Calculated properties

rhombohedral Al₃Pt₄Zr (space group No. 166) / r2SCAN / 450 nm reflectance 46 % / 550 nm reflectance 57 % / 633 nm reflectance 58 % / 650 nm reflectance 60 %
tetragonal GaCu₃Pd₄ (space group No. 139) / r2SCAN / 450 nm reflectance 52 % / 550 nm reflectance 60 % / 633 nm reflectance 64 % / 650 nm reflectance 64 %
tetragonal InBa₂ (space group No. 139) / r2SCAN / 450 nm reflectance 39 % / 550 nm reflectance 52 % / 633 nm reflectance 50 % / 650 nm reflectance 50 %
trigonal TiInS₂ (space group No. 156) / r2SCAN+rVV10 / 450 nm reflectance 43 % / 550 nm reflectance 49 % / 633 nm reflectance 51 % / 650 nm reflectance 51 %